{"formula": "Hf3FeCo2", "sg": "P-3m1", "case": "neutral Co-on-Hf antisite (next to 4 Co and 4 Fe), 36 atoms per supercell", "xc": "DFT-PBEsol", "DOS near E_F (about ±0.4 eV) [states/eV per atom]": 0.779, "spin polarization ratio near the Fermi energy [%]": 1.11, "total spin moment per cell [μ_B]": 11.07, "largest atomic spin magnetic moment [μ_B]": 1.321}
{"formula": "ScHfTe4", "sg": "P2/m", "case": "substitutional Zr impurity at the Hf site, 1 out of 4", "xc": "r²SCAN+D3(BJ)", "DOS near E_F (about ±0.4 eV) [states/eV per atom]": 0.376}
{"formula": "Nb3Mo4", "sg": "R-3", "case": "substitutional Ta impurity at the Nb site, 1 out of 12", "xc": "DFT (r2SCAN)", "DOS near E_F (about ±0.4 eV) [states/eV per atom]": 0.597}
{"formula": "Hf3Ta2NbN6", "sg": "P3m1", "case": "O substituting for N (site 4 of 6), 1 in 24", "xc": "hybrid DFT (HSE06)", "DOS near E_F (about ±0.4 eV) [states/eV per atom]": 0.233}
{"formula": "Nb3Mo3PtAl", "sg": "R3", "case": "neutral Pt-on-Nb antisite, 32 atoms per supercell", "xc": "DFT-PBEsol", "DOS near E_F (about ±0.4 eV) [states/eV per atom]": 0.927}
{"formula": "HfCo2Al5", "sg": "I4/mmm", "case": "substitutional Au impurity at the Co site, 1 out of 8", "xc": "DFT (LDA)", "DOS near E_F (about ±0.4 eV) [states/eV per atom]": 0.427}
{"formula": "Mg2Y3Au3In", "sg": "Cm", "case": "substitutional Pd impurity at the Au site (next to 2 In, 4 Mg and 3 Y), 1 out of 9", "xc": "HSEsol", "DOS near E_F (about ±0.4 eV) [states/eV per atom]": 0.552}
{"formula": "LaFe2Si", "sg": "R3m", "case": "neutral Si-on-Fe antisite (site 1 of 2), 32 atoms per supercell", "xc": "MGGAC", "DOS near E_F (about ±0.4 eV) [states/eV per atom]": 0.693, "spin polarization ratio near the Fermi energy [%]": -32.00, "largest atomic spin magnetic moment [μ_B]": 2.630}
{"formula": "NiCu7", "sg": "P2/m", "case": "neutral Ni vacancy, 32-atom cell", "xc": "hybrid DFT (HSE06)", "DOS near E_F (about ±0.4 eV) [states/eV per atom]": 0.270}
{"formula": "Sc4AuGa3", "sg": "P4/mmm", "case": "neutral Au-on-Ga antisite (site 2 of 2), 32 atoms per supercell", "xc": "WC", "DOS near E_F (about ±0.4 eV) [states/eV per atom]": 0.677}
{"formula": "Sn3Si5C3Ge5", "sg": "Pm", "case": "neutral Si vacancy (site 2 of 5), 32-atom cell", "xc": "hybrid DFT (HSE06)", "DOS near E_F (about ±0.4 eV) [states/eV per atom]": 0.126}
{"formula": "bcc Fe", "sg": "Im-3m", "case": "Mg substituting for Fe, 1 in 32", "xc": "DFT (r2SCAN)", "DOS near E_F (about ±0.4 eV) [states/eV per atom]": 0.731, "spin polarization ratio near the Fermi energy [%]": -61.66, "total spin moment per cell [μ_B]": 81.7, "largest atomic spin magnetic moment [μ_B]": 2.801}
{"formula": "dinickel germanide", "sg": "P-62m", "case": "substitutional Zn impurity at the Ge site (site 1 of 2), 1 out of 9", "xc": "SCAN+rVV10", "DOS near E_F (about ±0.4 eV) [states/eV per atom]": 0.646}
{"formula": "W2GeSi3", "sg": "P2_1/m", "xc": "r²SCAN+SOC", "DOS near E_F (about ±0.4 eV) [states/eV per atom]": 0.128}
{"formula": "Pt2CuAl", "sg": "P4/mmm", "xc": "hybrid DFT (HSE06)", "DOS near E_F (about ±0.4 eV) [states/eV per atom]": 0.170}
{"formula": "TaPt2Se2S3Te", "sg": "Cm", "xc": "DFT (LDA)", "DOS near E_F (about ±0.4 eV) [states/eV per atom]": 0.306}
{"formula": "Ca2FeWO6", "sg": "R3", "case": "substitutional Ta impurity at the W site, 1 out of 4", "xc": "DFT-PBEsol", "DOS near E_F (about ±0.4 eV) [states/eV per atom]": 0.272, "spin polarization ratio near the Fermi energy [%]": -98.89, "total spin moment per cell [μ_B]": 17, "largest atomic spin magnetic moment [μ_B]": 3.593}
{"formula": "HfNb2TiO8", "sg": "Pm", "case": "substitutional N impurity at the O site (site 4 of 8), 1 out of 16", "xc": "DFT (r2SCAN)", "DOS near E_F (about ±0.4 eV) [states/eV per atom]": 0.189}
{"formula": "Ti2Pd3", "sg": "C2/m", "case": "substitutional In impurity at the Ti site, 1 out of 12", "xc": "hybrid DFT (HSE06)", "DOS near E_F (about ±0.4 eV) [states/eV per atom]": 0.480}
{"formula": "B2 TiRu", "sg": "Pm-3m", "case": "Mn substituting for Ti, 12.5% Mn", "xc": "EV93", "DOS near E_F (about ±0.4 eV) [states/eV per atom]": 0.466, "spin polarization ratio near the Fermi energy [%]": 39.91, "total spin moment per cell [μ_B]": 3.837, "largest atomic spin magnetic moment [μ_B]": 3.514}
{"formula": "AuAl", "sg": "Pnma", "case": "substitutional Tl impurity at the Al site, dopant: Tl, 12.5%", "xc": "HSEsol", "DOS near E_F (about ±0.4 eV) [states/eV per atom]": 0.184}
{"formula": "Mg4YCu", "sg": "Cmmm", "case": "substitutional Pb impurity at the Mg site (site 2 of 6), 1 out of 32", "xc": "hybrid DFT (HSE06)", "DOS near E_F (about ±0.4 eV) [states/eV per atom]": 0.442}
{"formula": "Zr6MnInBi", "sg": "P-6", "xc": "hybrid DFT (HSE06)", "DOS near E_F (about ±0.4 eV) [states/eV per atom]": 0.738}
{"formula": "MoIr3", "sg": "P6_3/mmc", "case": "substitutional Nb impurity at the Mo site, dopant: Nb, 16.7%", "xc": "DFT-PBEsol", "DOS near E_F (about ±0.4 eV) [states/eV per atom]": 0.572}